DFT results

With r2SCAN ΔSCF on r2SCAN+rVV10 geometries, we obtain for a surface Zr atom (bonded to 6 O, and to Cl of the adsorbate; 1.3 Å below the adsorbate-free surface's top heavy atom) beside the adsorbed product of the step MoO2Cl2 → MoO2Cl* + Cl* on clean m-ZrO2(-111) (surface coverage 0.75 nm⁻²) (remark: its lab check passed, but had no case like this; its calibration, in a metal, may not carry over; the product may have lower forms; less sure for a transition metal in a compound) an E_B(Zr 3d5/2) (adsorbate-free surface E_vac = 0, calibrated to one experimental line) of 186.78 eV.